Simulation summary

formula, symmetry, system, theory, remark, result
"initially bare ZrN(100), after adsorbing 9.5 I per nm²", -, "removal of one surface atom as ZrI(g), 0.84 nm² cell", rev-vdW-DF2//r2SCAN+rVV10, not checked against measurements; an upper bound, "removal energy (at the easiest site found, with any ligands taken from the surface) 7.58 eV"
amorphous oxide with a metal composition of In:Ga:Zn = 2:1:1, -, "O atom (bonded to 1 In and 2 Ga; 2.86 Å from the defect) at an O vacancy holding one H (charge +1; as H on metal; the missing O was bonded to 3 In and 1 Zn; nearest metals In at 2.0 Å, Zn at 2.0 Å, In at 2.3 Å, In at 2.4 Å and Ga at 3.2 Å)", LAK on r2SCAN geometries, such values missed their lab check; a learned potential made the glass, quadrupole coupling C_Q of ¹⁷O 5.09 MHz
ScF3(100) at its fivefold site, -, "ligand transfer F* + AlCl(CH3)2 → CH3* + AlFCl(CH3), which hands CH3 to a top Sc atom (originally bonded to 5 F; already with 2 CH3 in place of as many F), 1.62 nm² cell", HSE06-D3(BJ)//r2SCAN+rVV10, not checked against measurements; other bonds change too; the product has a lower form, reaction energy (from the separated reactants to the separated products) 1.54 eV; desorption energy of the gaseous product 1.29 eV
the reaction Al(CH2CHCH2)Cl2* → Al(CH2CHCH2)Cl* + Cl* on Al-terminated NiAl(100), -, -, r2SCAN+rVV10//rev-vdW-DF2, this method puts whole depositions too far uphill, reaction energy (each species adsorbed separately) -0.13 eV
amorphous GaZnO_x (Ga/Zn = 1/1), -, "Ga atom (bonded to 4 O; to 5 O without the defect; 2.33 Å from the defect) at interstitial H (charge +1; as a hydroxyl; nearest metals Ga at 2.3 Å, Ga at 2.3 Å, Zn at 2.4 Å, Ga at 2.7 Å and Zn at 3.0 Å)", r2SCAN meta-GGA, "not checked against measurements; a learned potential made the glass; includes a lasting rearrangement of the glass; without the cell's charged background, about 0.2 eV higher per unit of positive charge; with the core hole its sign may differ", initial-state Ga 1s binding-energy shift (relative to its element's mean in the defect-free film) 0.31 eV; initial-state Ga 1s binding-energy shift (relative to the same atom without the defect) 0.11 eV
reaction SiH3N(CH3)2* → N(CH3)2* + SiH3* on Si-terminated IrSi(011) (axes b < a < c) precovered with 19.1 Ir per nm², -, supercell area of 1.57 nm², RPBE//rev-vdW-DF2, "only an estimate, as no saddle converged; a reactant or product has no intact minimum; the clean surface's value is doubtful; further bonds break past the saddle", "energy of the transition state less that on the clean surface, both relative to the gas -0.10 eV"
rutile GeO2 (P42/mnm) with Cl/(Cl+O) = 3.12% (2.2×10²¹ cm⁻³), -, "regularly spaced neutral dopants, constrained to the pristine r2SCAN cell, no SO coupling", TASK on r2SCAN geometries, not checked against measurements, Fermi level above the conduction band edge (undoped host with as many electrons in jellium) 1.501 eV
TiAl, P4/mmm, "L10 structure, in uniaxial strain normal to (110), lateral lattice held", r2SCAN meta-GGA, past the first instability in r2SCAN, stiffness of the softest long-wavelength acoustic wave (at 12% tensile strain) 17.3 GPa; stiffness of the softest long-wavelength acoustic wave (at 21% tensile strain) -5.7 GPa
Rh(111) clean surface, -, "reaction NMe2* → NMe* + CH3* (ligand's decomposition on a metal; following HNMe2 → NMe2* + H), 0.99 nm² supercell", transition-state theory on rev-vdW-DF2//r2SCAN+rVV10, not checked against measurements; its electronic state is in doubt; r2SCAN+rVV10's magnetism here may be an artefact, log10 of the rate constant of crossing the barrier in s⁻¹ (100 °C) -6.6; log10 of the rate constant of crossing the barrier in s⁻¹ (200 °C) -2.4; log10 of the rate constant of crossing the barrier in s⁻¹ (300 °C) 0.4; log10 of the rate constant of crossing the barrier in s⁻¹ (400 °C) 2.3
bilayer of GaSe-type Ga2SSe (Se-Ga-Ga-S from the bottom) on SnS2 in AbC BccB stacking, -, "sites labeled bottom to top, uppercase for anions and lowercase for cations, strained to the same lattice parameter", HSE06-D3(BJ) on r2SCAN+rVV10 geometries, not checked against measurements, electrostatic potential step (vacuum above minus below) -175.4 mV
amorphous oxide with a metal composition of In:Ga:Zn = 5:1:3, -, "O atom (bonded to 1 In and 3 Zn at 1.97 to 2.27 Å), quenched, defect-free, sample ID 5", HSE06 on r2SCAN geometries, such values missed their lab check; a learned potential made the glass, quadrupole coupling C_Q of ¹⁷O -1.67 MHz
"initially bare GaAs(110), after adsorbing 4.4 O per nm²", -, "removal of one surface atom as GaO(g), 1.35 nm² cell", r2SCAN+rVV10, "not checked against measurements; a rebuilt layer, which a real surface needn't reach; an upper bound", "removal energy (at the easiest site found, with any ligands taken from the surface) 6.54 eV"